{"compound": "Si-I", "system": "substitutional Zn impurity, neutral, 2 unpaired electrons, 1e20 defects/cm³, 300 K, relaxation-time approximation", "method": "r2SCAN + T-matrix and Boltzmann transport", "remark": "this method missed its lab check; leaves out scattering by the defect's spin or reorientation; rough, as its electronic state depends on the k-points; sensitive to a small gap between the defect's levels", "cut-off frequency below which phonon modes account for 50% of the lattice heat conduction [THz]": 1.5, "phonon mean free path (MFP) at which cumulative κ reaches 50% of the total [nm]": 1700}
{"compound": "wurtzite BeO", "system": "C dopant on a Be site, charge +2, no free-carrier scattering, 1e20 defects/cm³, 300 K, relaxation-time approximation", "method": "HSE06 (partly with r2SCAN force constants) + T-matrix and Boltzmann transport", "remark": "the same calculation in r2SCAN missed its lab check on dopants that give free carriers; the defect's scattering is probably a little low", "cut-off frequency below which phonon modes account for 50% of the lattice heat conduction [THz]": 6.3, "phonon mean free path (MFP) at which cumulative κ reaches 50% of the total [nm]": 120}
{"compound": "beta-Ga2O3", "space_group": "C2/m", "system": "Al on Ga's site, tetrahedral Ga site, neutral, 1e20 defects/cm³, 300 K, relaxation-time approximation", "method": "HSE06 (partly with r2SCAN force constants) + T-matrix and Boltzmann transport", "remark": "the same calculation in r2SCAN missed its lab check", "cut-off frequency below which phonon modes account for 50% of the lattice heat conduction [THz]": 2.2, "phonon mean free path (MFP) at which cumulative κ reaches 50% of the total [nm]": 77}
{"compound": "β-Si₃N₄", "system": "B dopant on a Si site, charge -1, no free-carrier scattering, 1e20 defects/cm³, 300 K, relaxation-time approximation", "method": "PBEsol (partly with r2SCAN force constants) + T-matrix and Boltzmann transport", "remark": "the same calculation in r2SCAN missed its lab check on dopants that give free carriers; the defect's scattering is probably a little low; this method makes the pure crystal's conductivity far too high", "cut-off frequency below which phonon modes account for 50% of the lattice heat conduction [THz]": 4.3, "phonon mean free path (MFP) at which cumulative κ reaches 50% of the total [nm]": 240}
{"compound": "zinc-blende InP", "space_group": "F4̄3m", "system": "Sc dopant on an In site, neutral, 1e20 defects/cm³, 300 K, relaxation-time approximation", "method": "r2SCAN + T-matrix and Boltzmann transport", "remark": "this method missed its lab check", "cut-off frequency below which phonon modes account for 50% of the lattice heat conduction [THz]": 1.2, "phonon mean free path (MFP) at which cumulative κ reaches 50% of the total [nm]": 400}
{"compound": "c-BN", "system": "Al dopant on a B site, neutral, 1e20 defects/cm³, 300 K, relaxation-time approximation", "method": "r2SCAN + T-matrix and Boltzmann transport", "remark": "this method missed its lab check", "cut-off frequency below which phonon modes account for 50% of the lattice heat conduction [THz]": 7.1, "phonon mean free path (MFP) at which cumulative κ reaches 50% of the total [nm]": 390}
{"compound": "zinc indium gallium oxide (ZnInGaO₄)", "space_group": "R3m", "system": "Co dopant on an In site, ordered model, neutral, 1e20 defects/cm³, 300 K, relaxation-time approximation", "method": "r2SCAN + T-matrix and Boltzmann transport", "remark": "this method missed its lab check; the real, disordered material conducts heat much less well", "cut-off frequency below which phonon modes account for 50% of the lattice heat conduction [THz]": 1.7, "phonon mean free path (MFP) at which cumulative κ reaches 50% of the total [nm]": 210}
{"compound": "cubic In₂O₃", "system": "Rh dopant on an In site, S6-symmetric In site, neutral, 1e20 defects/cm³, 300 K, relaxation-time approximation", "method": "PBEsol (partly with r2SCAN force constants) + T-matrix and Boltzmann transport", "remark": "the same calculation in r2SCAN missed its lab check", "cut-off frequency below which phonon modes account for 50% of the lattice heat conduction [THz]": 1.5, "phonon mean free path (MFP) at which cumulative κ reaches 50% of the total [nm]": 120}
{"compound": "3C-SiC", "system": "Ge dopant on a C site, neutral, 1e20 defects/cm³, 300 K, relaxation-time approximation", "method": "r2SCAN + T-matrix and Boltzmann transport", "remark": "this method missed its lab check; may not be converged in the phonon mesh", "cut-off frequency below which phonon modes account for 50% of the lattice heat conduction [THz]": 2.1, "phonon mean free path (MFP) at which cumulative κ reaches 50% of the total [nm]": 2400}
{"compound": "cubic diamond (C)", "system": "substitutional Be impurity, charge -2, no free-carrier scattering, 1e20 defects/cm³, 300 K, relaxation-time approximation", "method": "r2SCAN + T-matrix and Boltzmann transport", "remark": "this method missed its lab check on dopants that give free carriers", "cut-off frequency below which phonon modes account for 50% of the lattice heat conduction [THz]": 9.5, "phonon mean free path (MFP) at which cumulative κ reaches 50% of the total [nm]": 750}
{"compound": "zinc-blende BP", "space_group": "F-43m", "system": "Ge on P's site, charge -1, no free-carrier scattering, 1e20 defects/cm³, 300 K, relaxation-time approximation", "method": "r2SCAN + T-matrix and Boltzmann transport", "remark": "this method missed its lab check on dopants that give free carriers", "cut-off frequency below which phonon modes account for 50% of the lattice heat conduction [THz]": 3.5, "phonon mean free path (MFP) at which cumulative κ reaches 50% of the total [nm]": 680}
{"compound": "wurtzite ZnO", "space_group": "P63mc", "system": "La on Zn's site, charge +1, no free-carrier scattering, 1e20 defects/cm³, 300 K, relaxation-time approximation", "method": "r2SCAN + T-matrix and Boltzmann transport", "remark": "this method missed its lab check on dopants that give free carriers; the defect's scattering is probably a little low", "cut-off frequency below which phonon modes account for 50% of the lattice heat conduction [THz]": 2.8, "phonon mean free path (MFP) at which cumulative κ reaches 50% of the total [nm]": 36}
{"compound": "diamond-cubic Ge", "system": "substitutional Zn impurity, charge -2, no free-carrier scattering, 1e20 defects/cm³, 300 K, relaxation-time approximation", "method": "HSE06 (partly with r2SCAN force constants) + T-matrix and Boltzmann transport", "remark": "the same calculation in r2SCAN missed its lab check on dopants that give free carriers", "cut-off frequency below which phonon modes account for 50% of the lattice heat conduction [THz]": 1.3, "phonon mean free path (MFP) at which cumulative κ reaches 50% of the total [nm]": 620}
{"compound": "zinc-blende Ge₀.₅Si₀.₅", "space_group": "F4̄3m", "system": "C dopant on a Ge site, ordered model, neutral, 1e20 defects/cm³, 300 K, relaxation-time approximation", "method": "HSE06 (partly with r2SCAN force constants) + T-matrix and Boltzmann transport", "remark": "the same calculation in r2SCAN missed its lab check; the real, disordered material conducts heat much less well", "cut-off frequency below which phonon modes account for 50% of the lattice heat conduction [THz]": 1.7, "phonon mean free path (MFP) at which cumulative κ reaches 50% of the total [nm]": 960}
{"compound": "alpha-Al₂O₃", "system": "Au dopant on an Al site, charge -2, Au relaxed off the site, no free-carrier scattering, 1e20 defects/cm³, 300 K, relaxation-time approximation", "method": "r2SCAN + T-matrix and Boltzmann transport", "remark": "this method missed its lab check on dopants that give free carriers; the defect's scattering is probably a little low", "cut-off frequency below which phonon modes account for 50% of the lattice heat conduction [THz]": 5.3, "phonon mean free path (MFP) at which cumulative κ reaches 50% of the total [nm]": 32}
{"compound": "ZB GaAs", "system": "vacancy on Ga's site, charge -3, no free-carrier scattering, 1e20 defects/cm³, 300 K, relaxation-time approximation", "method": "HSE06 (partly with r2SCAN force constants) + T-matrix and Boltzmann transport", "remark": "the same calculation in r2SCAN missed its lab check on dopants that give free carriers; the defect's scattering is probably a little low; the change in the bonds probably reaches beyond the atoms calculated; from a small supercell, whose images affect the defect strongly; a lower structure may have been missed; this charge state may not be the stable one", "cut-off frequency below which phonon modes account for 50% of the lattice heat conduction [THz]": 1.2, "phonon mean free path (MFP) at which cumulative κ reaches 50% of the total [nm]": 270}
{"compound": "wurtzite AlN", "system": "Zn interstitial, charge +2, no free-carrier scattering, 1e20 defects/cm³, 300 K, relaxation-time approximation", "method": "HSE06 (partly with r2SCAN force constants) + T-matrix and Boltzmann transport", "remark": "the same calculation in r2SCAN missed its lab check on dopants that give free carriers; the defect's scattering is probably a little low", "cut-off frequency below which phonon modes account for 50% of the lattice heat conduction [THz]": 4.2, "phonon mean free path (MFP) at which cumulative κ reaches 50% of the total [nm]": 140}